Calculated properties

* C6H2B2Cl2O4 in P-1, at 6 GPa: DFT (LDA) (remark: doubtful) direction-averaged hole mass mh (harmonic mean) 1.166 m_e
* trigonal Cd2SnSSe2 in P-3m1, trigonal: DFT (r2SCAN) density of states N(E) averaged over approximately EF ± 0.2 eV 0.069 states/eV per atom
* orthorhombic BaCuSO in Pmmm, orthorhombic, +0.75% uniaxial strain parallel to [001]: hybrid DFT (HSE06) calculated E_gap 0.00 eV
* tetragonal intermetallic Sc3Ag2 in I4/mmm, tetragonal: DFT (r2SCAN) average volume per atom 21.1 Å3/atom
* orthorhombic ScNbZr2Ti4As4 in Amm2, orthorhombic: MACE-MPA-0 (machine-learned potential) bulk modulus 150 GPa
* CdGa4Bi4Se in R3m, at 2 GPa: DFT-PBEsol average volume per atom 29.8 Å3/atom
* tetragonal intermetallic CoAg6Al in P4/mmm, tetragonal, +0.75% isotropic strain within the (001) plane: TM density of states N(E) averaged over approximately EF ± 0.4 eV 0.392 states/eV per atom, highest spin moment of any atom 1.841 μ_B
* PbAl2ZrO6 in P4/mmm: DFT-PBEsol electron effective mass m* 0.68 m_e
* hexagonal intermetallic La3Co2NiSn3 in P-62m, hexagonal: DFT-PBEsol average volume per atom 20.9 Å3/atom
* monoclinic C8H12 in C2/c, monoclinic: TASK (remark: doubtful) direction-averaged hole mass mh (harmonic mean) 4.912 m_e
* orthorhombic intermetallic TiRu6Al5 in Cmmm, orthorhombic: PET-OMat-S (machine-learned potential) lowest optical-branch frequency at the BZ center (negative for an imaginary mode) 96.39 cm^-1
* monoclinic C5H8Te3 in C2/c, monoclinic: HSE06+D3 calculated min. direct gap 1.653 eV, direction-averaged hole mass mh (harmonic mean) 1.544 m_e